## gas-phase dissociative electron attachment e⁻ + Pt(MeCp)Me → PtMe⁻ + MeCp
CCSD(T)//ωB97X-D3(BJ) results
remark: not checked against measurements; a ground state's spin is unsure
reaction threshold energy from thermochemistry at 0 K: 1.00 eV

## surface-fluorinated monoclinic HfO2(-111) (F coverage: 18.3 atoms/nm²), reaction Hf* + F* + SiH4(g) → HfH* + SiH3F(g) at a top Hf atom (originally bonded to 6 F; already out on the surface, 6.3 Å from its lattice site), restructured surface, 1.31 nm² supercell
HSE06-D3(BJ)//r²SCAN+rVV10 results
remark: not checked against measurements; the surface has many rebuilt forms, and lower ones may exist; the surface is metastable, as it has a lower form
energy change on ligand uptake: 1.09 eV

## interfacial Ge in the Ir(111)/SiO2(0001) coincidence interface (crystalline SiO2, α-quartz structure, O-terminated), solute on the most compressed Ir site, one per 0.83 nm², 13:4 cell match, 13.9° rotation, SiO2 strain -0.4% and -0.4%
DFT-r2SCAN results
remark: not checked against measurements; an idealized interface, with no sites tried inside the SiO2; the partner has distorted; may depend strongly on the coverage
solute binding energy relative to a substitutional site in bulk Ir, negative if bound: -1.17 eV

## c-BN, Cl atom occupying a N lattice site, neutral charge state
r²SCAN + T-matrix and Boltzmann transport results
remark: this method missed its lab check
concentration of defects at which the phonon thermal conductivity at 300 K falls by 10%: 3.9e+18 cm^-3
concentration of defects at which the phonon thermal conductivity at 300 K falls by 50%: 6.7e+19 cm^-3

## amorphous In-Zn-O with In:Zn = 1:5, O atom (neighbours Zn at 1.94 Å (which has 4 O), Zn at 1.96 Å (4 O), Zn at 1.96 Å (4 O), Zn at 2.03 Å (5 O)), non-defective cell, melt-quench realization 5, spectrum broadened by 1 eV, photon energies calibrated using the experimental ZnO peak
r²SCAN with half a core hole results
remark: such values missed their lab check; a learned potential made the glass
leading-edge position of the O K-edge XAS at σ_abs = 0.25 Mb: 532.11 eV
O K-edge XAS centroid (528–548 eV): 539.00 eV
location of the 1st of 3 maxima in the O K-edge absorption cross-section: 534.5 eV
hν at the 2nd of 3 O K-edge absorption maxima: 537.3 eV
energy of the 3rd of 3 peaks in the O K-edge XAS spectrum: 543.1 eV

## clean Co(0001), W atom (in F4W; bonded to 4 F, and to Co of the surface) of the adsorbed product of the step WF5* → WF4* + F* (earlier: WF6 dissociates at its bond to F), θ = 1.19 nm⁻²
RPBE ΔSCF on r²SCAN+rVV10 geometries results
remark: its lab check passed, but had no case like this; its calibration, in a metal, may not carry over; the product may have lower forms; less sure for a transition metal in a compound
W 4f7/2 core-level binding energy (CLBE, Fermi-level reference, aligned to one measured peak): 33.53 eV

## reaction AlH3(N(CH3)3)* → AlH3* + N(CH3)3* on Al/Rh-terminated RhAl(110) precovered with 15.8 Rh per nm², supercell area of 1.01 nm²
optB88-vdW//rev-vdW-DF2 results
remark: the same calculation in rev-vdW-DF2 missed its lab check on clean surfaces' barriers; only an estimate, as no saddle converged
E_TS − E(gas-phase reactant): -1.81 eV

## the reaction Rh(acac)3* → Rh(acac)2* + acac* on Rh(111) precovered with 11.4 Al per nm², 1.57 nm² cell, acac: acetylacetonate
rev-vdW-DF2 results
remark: this method missed its lab check on clean surfaces' barriers; the surface itself rearranges; the layer has a lower arrangement that the search missed; the barrier may be far too high, as the path may not begin at the reactant's lowest pose; the search may have missed a lower arrangement of the layer; the path may rise further; only an estimate, as no saddle converged; further bonds break past the saddle
transition-state energy relative to the adsorbed reactant: 3.06 eV

## CH3 adsorbed on Ru(10-15) precovered with 2.2 tmm per nm², 1.35 nm² cell, tmm: trimethylenemethane
RPBE//rev-vdW-DF2 results
remark: the same calculation in rev-vdW-DF2 missed its lab check on clean surfaces; the layer rearranges into a lower form than its reference; the layer has a lower arrangement that the search missed; the search may have missed a lower arrangement of the layer
binding energy to the surface (negative if bound): -1.86 eV
adsorption energy relative to that on the clean surface (positive = destabilized): 0.25 eV

## Si2N2O (Cmc21), vacancy of O next to a vacancy of Si, in its lowest form at each charge
DFT-HSE06 results
remark: the spin is unsure; not checked against measurements
relaxation volume ΔV_rel of the 0 charge state: 3.0 Å^3

## ferroelectric orthorhombic HfO2, Ti-C pair (Ti_Hf–C_O), charge -1, spin 1/2, on the O site with 3 Hf at a mean 2.10 Å, about C1 symmetry, nucleus: Ti with 1 C at 1.89 Å and 6 O at 2.07 to 2.38 Å, part of the defect, 1.89 Å from the atom with the most spin
r²SCAN on HSE06 geometries results
remark: this charge is never the stable one; the electron may be partly the host's own
atomic spin population (Voronoi partitioning): 0.099 electrons

## O vacancy near the interface of amorphous Al2O3 on bixbyite In2O3(001), 0.1 angstroms inside the Al2O3 (amorphous) from interface 1
TASK results
remark: one site in one model; a metastable level in HSE06; includes a wider rearrangement of the stack; the same calculation in HSE06 missed its lab check
+1/0 thermodynamic transition level with respect to the VBM of bixbyite In2O3: 1.66 eV

## gaseous ZrOF, name: fluorooxozirconium
binary-encounter-Bethe (BEB) theory on G0W0 levels//ωB97X-D3(BJ) results
remark: not checked against measurements
8 eV total electron ionisation (EI) cross-section: 0.150 Å²
10 eV total electron ionisation (EI) cross-section: 0.558 Å²
12 eV total electron ionisation (EI) cross-section: 0.962 Å²
15 eV total electron ionisation (EI) cross-section: 1.93 Å²
20 eV total electron ionisation (EI) cross-section: 3.57 Å²
30 eV total electron ionisation (EI) cross-section: 5.58 Å²

## bare α-Al2O3(0001), surface Al atom (bonded to 3 O, and to Cl of the adsorbate; 0.3 Å above the adsorbate-free surface's top heavy atom; one of 3 alike) beside intact adsorbed InCl3, coverage 0.73 per nm²
PBEsol ΔSCF on r²SCAN+rVV10 geometries results
remark: its lab check passed, but had no case like this; its calibration, in a metal, may not carry over
Al 2p3/2 core ionization energy (relative to the vacuum level of the surface with no adsorbate, calibrated using one experimental peak): 78.92 eV

## bare NiSi(010), in the setting Pnma, whose b is the shortest axis, C atom (bonded to H, C and Co, and to Si of the surface) of intact adsorbed dicobalt hexacarbonyl tert-butylacetylene, coverage 0.44 per nm²
r²SCAN on r²SCAN+rVV10 geometries results
remark: the thin slab distorts; the surface is metastable, as it has a lower form; partly dissociated, with a bond stretched by over 18%; a bond of the surface opens
ground-state q_Bader(C): -0.95 e
C Bader charge (core-hole state, incl. hole charge): -1.57 e
Bader electron gain ΔN of the adsorbate in response to core ionization (overestimates the transferred charge): 0.75

## wurtzite AlN (P63mc), C on N's site next to Mg on Al's site, charge 0, spin 1, about Cs symmetry, nucleus: N with 4 Al at 1.89 to 1.90 Å, 2.94 Å from the atom with the most spin
DFT-HSE06 results
remark: the ground state is unsure
N_p↑ − N_p↓ in the atom's PAW sphere: 0.029 electrons